First-principles data

Calculations on Na3AcPu2S6 [C2/m] with r2SCAN meta-GGA yield a Pu–S nearest-neighbor distance of 2.82 Å, a Na–S nearest-neighbor distance of 2.89 Å and an Ac–S nearest-neighbor distance of 2.96 Å. With r2SCAN+U, we obtain for RbIn2PuI6 [R3, rhombohedral] a Pu–I nearest-neighbor distance of 3.11 Å, an In–I nearest-neighbor distance of 3.44 Å and a Rb–I nearest-neighbor distance of 3.61 Å. With r2SCAN+rVV10, we obtain for Sc2OBr2 [C2/m] a Sc–O nearest-neighbor distance of 2.05 Å and a Sc–Br nearest-neighbor distance of 2.74 Å. Calculations on D022 VPd3 [I4/mmm, tetragonal] with r2SCAN meta-GGA yield a shortest Pd–Pd distance of 2.72 Å and a V–Pd nearest-neighbor distance of 2.72 Å. Calculations on RaNb2O6 [P21/c, monoclinic] with r2SCAN meta-GGA yield a Nb–O nearest-neighbor distance of 1.85 Å and a Ra–O nearest-neighbor distance of 2.77 Å. With r2SCAN meta-GGA, we obtain for Pd3Pt3In2 [Pmmm, orthorhombic] a Pd–In nearest-neighbor distance of 2.81 Å, a shortest Pt–Pt distance of 2.81 Å and a Pd–Pt nearest-neighbor distance of 2.82 Å. With r2SCAN meta-GGA, we obtain for ScMoMn4 [F-43m, cubic] a shortest Mn–Mn distance of 2.51 Å, a Mo–Mn nearest-neighbor distance of 2.95 Å and a Sc–Mn nearest-neighbor distance of 2.95 Å. Calculations on Ba3Ga2Ge4 [C2/m, monoclinic] with r2SCAN meta-GGA yield a Ga–Ge nearest-neighbor distance of 2.54 Å, a Ba–Ga nearest-neighbor distance of 3.35 Å and a Ba–Ge nearest-neighbor distance of 3.36 Å. Calculations on Tl2UGeTe4 [P2/m, monoclinic] with r2SCAN+rVV10 yield a Ge–Te nearest-neighbor distance of 3.01 Å, a U–Te nearest-neighbor distance of 3.02 Å and a Tl–Te nearest-neighbor distance of 3.40 Å. With r2SCAN meta-GGA, we obtain for La2Mg17 [P63/mmc, hexagonal] a shortest Mg–Mg distance of 2.95 Å and a La–Mg nearest-neighbor distance of 3.57 Å. Calculations on LiCaTlPb [F-43m, cubic] with r2SCAN meta-GGA yield a Ca–Tl nearest-neighbor distance of 3.23 Å, a Li–Pb nearest-neighbor distance of 3.23 Å and a Li–Tl nearest-neighbor distance of 3.23 Å. Calculations on Y3Co8Al [R3m, rhombohedral] with r2SCAN meta-GGA yield a shortest Co–Co distance of 2.41 Å, an Y–Co nearest-neighbor distance of 2.80 Å and a Co–Al nearest-neighbor distance of 2.82 Å.